Simulation summary

DFT (r2SCAN) run on Ti3MoN (Pm-3m) finished: shear modulus = 81 GPa, Young's modulus = 214 GPa